Sn2Nb2S7Se (P3m1), Nb-site Ga (Ga(Nb)) (next to 3 S and 3 Se), 1 in 6
functional: HSE06+D3(BJ)
ΔE_sub: 1.9 eV

WC-type tungsten mononitride, N-site As (As(N)), 1 in 18
functional: r2SCAN+rVV10
remark: doubtful
ΔE_sub: 3.4 eV

VMgO3 (Cmcm), vanadium-site Ti (Ti(V)), 1 in 6
functional: DFT (LDA)
remark: doubtful: it includes the strain energy of another functional's geometry
ΔE_sub: -2.1 eV

RuTa3 (Pm-3n), Ru-site Mn (Mn(Ru)), 1 in 8
functional: DFT (PBEsol)
ΔE_sub: 0.9 eV